Computed values

Within optB86b-vdW on r2SCAN geometries, a Ni-on-Ti substitution (NiTi) in TiSi2 (titanium disilicide) [Cmcm, No. 63] (remark: not checked against measurements) is found to have a heat of solution of nickel (references: bulk Ni and bulk Ti) of 2.40 eV. Be on Rh's site in Rh [Fm-3m] was studied in optB86b-vdW on r2SCAN geometries (remark: not checked against measurements), where its dissolution energy of Be, referenced to bulk Be equals -0.31 eV. A Mn-on-W substitution (MnW) in W2C (ditungsten carbide) [P-31m, No. 162] was studied in optB86b-vdW on r2SCAN geometries (remark: not checked against measurements), where its heat of solution of manganese (references: bulk Mn and bulk W) equals 0.12 eV. Within RPBE on r2SCAN geometries, an extra Li atom in amorphous Ta50N32O18 (relaxed from the largest voids, mean over sites) (remark: not checked against measurements; a learned potential made the glass; the glass settled further at some sites) is found to have an E_sol (ref. bulk Li) of -1.08 eV. Within PBEsol on r2SCAN geometries, an extra La atom in porous OSG (SiCOH) with CH3:Si = 2:3 (charge state +2, EF at midgap, averaged over the lowest-energy site of each cell) (remark: not checked against measurements; the glass is a bond-switching model) is found to have an E_sol (ref. bulk La) of 1.10 eV and an E_sol (ref. free La atom) of -3.64 eV. Within RPBE on r2SCAN geometries, Ir on N's site in Ti2N [P42/mnm] (remark: not checked against measurements) is found to have a dissolution energy of Ir with bulk Ir and N2 as reference states of 5.96 eV. Within optB86b-vdW on r2SCAN geometries, a Sn-on-Al substitution (SnAl) in Mo3Al [Pm-3n, No. 223] (remark: not checked against measurements) is found to have a heat of solution of tin (references: bulk Sn and bulk Al) of 1.17 eV. Within r2SCAN meta-GGA, a Nb-on-Ta substitution (NbTa) in TaC (tantalum carbide) [Fm-3m, No. 225] (remark: not checked against measurements) is found to have a heat of solution of niobium (references: bulk Nb and bulk Ta) of 0.05 eV. Au on N's site in V2N [P-31m] (the lowest of the inequivalent sites, rich limits set by the pure elements or spontaneous vacancies, ignoring other compounds) was studied in optB86b-vdW on r2SCAN geometries (remark: not checked against measurements), where its solution energy of Au under V-rich conditions, relative to bulk Au equals 4.74 eV and its solution energy of Au under N-rich conditions, relative to bulk Au equals 8.02 eV. Within r2SCAN+rVV10 on r2SCAN geometries, interstitial Co in amorphous Ta2O5 (charge state +2, EF at midgap, averaged over the lowest-energy site of each cell) (remark: not checked against measurements; a learned potential made the glass) is found to have an E_sol (ref. bulk Co) of -0.93 eV and an E_sol (ref. free Co atom) of -5.82 eV. Within r2SCAN meta-GGA, a Cr-on-Rh substitution (CrRh) in RhAl (rhodium aluminide) [Pm-3m, No. 221] (remark: not checked against measurements) is found to have a heat of solution of chromium (references: bulk Cr and bulk Rh) of 2.17 eV. A Na-on-Al substitution (NaAl) in AuAl2 (purple plague) [Fm-3m, No. 225] (chemical potentials bounded by the elemental phases or spontaneous vacancy formation, competing compounds not considered) was studied in PBEsol on r2SCAN geometries (remark: not checked against measurements), where its solution energy of Na under Au-rich conditions, relative to bulk Na equals 0.65 eV and its solution energy of Na under Al-rich conditions, relative to bulk Na equals 1.33 eV. A Be-on-C substitution (BeC) in Mo2C (dimolybdenum carbide) [Pbcn, No. 60] was studied in optB86b-vdW on r2SCAN geometries (remark: not checked against measurements), where its dissolution energy of Be with bulk Be and diamond as reference states equals 2.01 eV. Within RPBE on r2SCAN geometries, interstitial Pd in W2N [I41/amd] (remark: not checked against measurements; the host's order may not be its lowest; a lower, disordered structure isn't counted) is found to have a dissolution energy of Pd, referenced to bulk Pd of 5.06 eV. Within RPBE on r2SCAN geometries, a Be interstitial defect (Be_i) in Hf (hafnium) [P63/mmc, No. 194] (remark: not checked against measurements) is found to have a dissolution energy of Be, referenced to bulk Be of 1.66 eV. Within PBE0-D3(BJ) on r2SCAN+rVV10 geometries, one Ar atom in amorphous CaMgSi2O6 (at one cell's lowest site, centred 2.84 Å from the nearest atom of the undisturbed glass, closest contact Ar to O 2.93 Å) (remark: not checked against measurements; a learned potential made the glass) is found to have an incorporation energy relative to the isolated gas species (negative if bound) of -0.13 eV. Cd on N's site in TaN [P-6m2] was studied in r2SCAN meta-GGA (remark: not checked against measurements; a structure wasn't relaxed in its final electronic state; may not be converged with the cell's size), where its dissolution energy of Cd with bulk Cd and N2 as reference states equals 14.03 eV. Within rev-vdW-DF2 on r2SCAN+rVV10 geometries, one He atom in amorphous WO3 (at one cell's lowest site, centred 3.6 Å from the nearest atom of the undisturbed glass, closest contact He to O 3.58 Å) (remark: not checked against measurements; a learned potential made the glass; bonds of the glass change; its cells are open ones, with large voids; counted from a lower form of the glass) is found to have an incorporation energy relative to the isolated gas species (negative if bound) of -0.02 eV. Within PBEsol on rescaled r2SCAN geometries, the V_N–O complex in Ti2AlN [P63/mmc, No. 194] (O coordinated by 6 Ti, vacancy formation energy included, O from H2O releasing H2, removed N referenced to elemental N) (remark: not checked against measurements) is found to have a dissolution energy neglecting zero-point vibrations of 1.54 eV and a ZPE-corrected solution energy (ZPE from r2SCAN) of 1.32 eV. An Ar interstitial defect (Ar_i) in IrSi (iridium monosilicide) [Pnma, No. 62] (most stable site, Ar next to 4 Ir and 5 Si, host Si/Ir displaced off the lattice sites, Ar taken from Ar gas) was studied in r2SCAN+rVV10 on rescaled r2SCAN geometries (remark: not checked against measurements; the small cell strains the interstitial, raising its energy), where its dissolution energy neglecting zero-point vibrations equals 8.08 eV and its ZPE-corrected solution energy (ZPE from r2SCAN) equals 8.12 eV. A Cd interstitial defect (Cd_i) in TiN (titanium nitride) [Fm-3m, No. 225] was studied in optB86b-vdW on r2SCAN geometries (remark: not checked against measurements; it pushes an atom of Ti off its site), where its dissolution energy of Cd, referenced to bulk Cd equals 14.05 eV.